Computed values

Formula	Symmetry	System	Theory	Remark	Result
monoclinic hafnia	-	Al_{Hf}–Li_{i} center	HSE	some electrons of Al_Hf–Li_i(-1) may be the host's own	association energy for Al_{Hf}⁻ + Li_{i}⁰ ⇌ (Al_{Hf}-Li_{i})⁻ (isolated defects minus complex) 0.92 eV
alpha-quartz silicon dioxide	P3221, trigonal	S_{O}–K_{i} center	HSE	S_O–K_i(+1) is lower with its parts further apart	association energy for S_{O}⁰ + K_{i}⁺ ⇌ (S_{O}-K_{i})⁺ (isolated defects minus complex) 0.01 eV
m-zirconium dioxide	-	N_{O}–Ti_{Zr} center	PBE0	the host may rearrange around N_O(+3)	association energy for N_{O}³⁺ + Ti_{Zr}⁰ ⇌ (N_{O}-Ti_{Zr})³⁺ (isolated defects minus complex) 1.30 eV
beta-Si3N4	P63/m	B on Si's site next to a vacancy of N	r²SCAN	B_Si–v_N(-2) has rearranged away from the named sites	association energy for B_{Si}⁻ + Va_{N}⁻ ⇌ (B_{Si}-Va_{N})²⁻ (isolated defects minus complex) -0.63 eV
alpha-Al2O3	R-3c	Cl on O's site next to N on O's site	PBE0	Cl_O–N_O(+4) may not be converged; the host may rearrange around Cl_O–N_O(+4)	association energy for Cl_{O}⁺ + N_{O}³⁺ ⇌ (Cl_{O}-N_{O})⁴⁺ (isolated defects minus complex) -0.47 eV
monoclinic ordered Hf0.5Zr0.5O2	Pc, monoclinic	La_{Zr}–Y_{Zr} center, ordered arrangement of the alloy atoms	PBE0	the host may rearrange around La_Zr–Y_Zr(+2); the host may rearrange around La_Zr(+2)	association energy for La_{Zr}²⁺ + Y_{Zr}⁰ ⇌ (La_{Zr}-Y_{Zr})²⁺ (isolated defects minus complex) 0.82 eV
4H-silicon carbide	-	N_{i}–N_{i} center	HSE	the host may rearrange around N_i–N_i(+2); N_i can rearrange into a lower defect	association energy for N_{i}⁺ + N_{i}⁺ ⇌ (N_{i}-N_{i})²⁺ (isolated defects minus complex) 3.78 eV
wurtzite gallium(III) nitride	P63mc, hexagonal	C_{N}–H_{i} center	HSE	-	association energy for C_{N}⁻ + H_{i}⁺ ⇌ (C_{N}-H_{i})⁰ (isolated defects minus complex) 1.26 eV
monoclinic gallium(III) oxide	-	Ge_{Ga}–S_{O} center	HSE	-	association energy for Fermi level in the middle of the gap (isolated defects minus complex) -0.15 eV; association energy for Fermi level at the conduction band minimum (isolated defects minus complex) -0.15 eV; association energy for neutral pair from neutral constituents (isolated defects minus complex) -0.15 eV